Crystal & Symmetry & Case & Theory & Remark & Result \\
\hline
platinum disulfide & No. 166 & - & LDA (VWN) & - & computed minimum vertical band gap 0.989 eV \\
Rb$_4$Cd$_4$O$_2$SeS$_3$ & No. 1 & - & MACE-MPA-0 (machine-learned potential) & - & volume 26.9 Å³/atom \\
Rh$_4$CuAl$_3$ & No. 47 & neutral Cu-on-Al antisite (CuAl) (14-fold site), 32-atom simulation cell, with respect to the elemental phases & r²SCAN & - & defect formation energy 2.53 eV \\
BaMg6Sn2 & P4/mmm & Al substituting for Mg (14-fold site), 1 in 24 & rev-vdW-DF2 & doubtful: it includes the strain energy of another functional's geometry & ΔE$_{sub}$ 0.29 eV \\
TaRh$_2$Al (100) surface & No. 139 & slab thickness = 6.1 Å & HSE & - & computed bandgap 0.00 eV \\
TaNbCrFe & No. 99 & - & r²SCAN & - & formation energy from the elements 0.05 eV/atom \\
TiCuAl & Imma & Ga substituting for Al, 1 in 12 & r2SCAN+D3(BJ) & - & electronic DOS in a window of about ±0.4 eV centered on the Fermi energy 0.507 states/eV per atom; near-E$_F$ spin polarization -0.19 %; total spin magnetic moment of the cell 15.77 μ_B; maximum spin magnetic moment on a single atom 1.081 μ_B \\
SnSi$_4$C$_2$Ge$_3$ (100) surface & No. 44 & slab thickness = 7.0 Å & LDA & - & ionization energy 4.91 eV \\
Cd$_6$S$_5$Se & No. 47 & As substitutional on S (AsS) (site 3 of 3), substituted fraction x = 1/20 & r²SCAN & - & computed E$_{LUMO}$ − E$_{HOMO}$ 0.000 eV \\
YAlGeO5 & Pbam & Sn substituting for Al, 1 in 4 & WC & doubtful: it includes the strain energy of another functional's geometry & ΔE$_{sub}$ 6.81 eV \\
Na$_2$ZrGe$_2$O$_7$ & No. 2 & F substitutional on O (FO) (site 4 of 7), substituted fraction x = 1/14 & r²SCAN & - & total spin magnetic moment of the cell 1 μ_B \\
CaPb2Te3 & Immm & (010) surface, 12.8 Å film & vdW-DF3-opt1 & - & electron affinity χ 3.38 eV \\